Computed values

crystal, space group, case, theory, result
ErMoO4Cl, C2/m, Mo_Er center, r2SCAN with HSE06 band edges, emission width at 300 K (electron capture at charge +1) 0.54 eV
SrSi7N10, Pc, V_Sr center, r2SCAN with HSE06 band edges, transition level above valence band (-1/-2) 1.72 eV; transition level below conduction band (-1/-2) 3.60 eV
VOF3, P21/c, "O on F's site, site 4e at 0.15 0.64 0.05", r2SCAN+rVV10 with HSE06 band edges, emission width at 300 K (hole capture at charge -1) 0.63 eV
MgInBr3(101), Pnma, Br termination above In, r2SCAN+rVV10, filled surface states above valence top 0.13 eV; tensile surface stress averaged over directions 0.2 N/m